Calculations on SrPt2GaAl [I-4m2] with PBEsol (remark: without LO-TO splitting) yield a highest optical phonon frequency at Γ of 279 1/cm. Calculations on MnFe3 [I4/mmm] with PBEsol (remark: doubtful; without LO-TO splitting) yield a highest optical phonon frequency at Γ of 262 1/cm. With LDA, we obtain for AcSbOSe2 [P4/nmm] (remark: without LO-TO splitting) a highest optical phonon frequency at Γ of 457 1/cm. Calculations on La3Ir2PtSn3 [P-62m] with PBEsol (remark: without LO-TO splitting) yield a highest optical phonon frequency at Γ of 178 1/cm. With MACE-MPA-0 (machine-learned potential), we obtain for ScPtNiGa [P-6m2] (remark: without LO-TO splitting) a highest optical phonon frequency at Γ of 234 1/cm. With PET-OMat-S (machine-learned potential), we obtain for Cs2FeF6 [P-3m1] (remark: without LO-TO splitting) a highest optical phonon frequency at Γ of 519 1/cm. With PBEsol, we obtain for Mg4Rh2PtAu [R-3m] (remark: without LO-TO splitting) a highest optical phonon frequency at Γ of 317 1/cm. With PET-MAD-S 1.6 (machine-learned potential), we obtain for BaCuAlSi2 [I-4m2] (remark: without LO-TO splitting) a highest optical phonon frequency at Γ of 345 1/cm.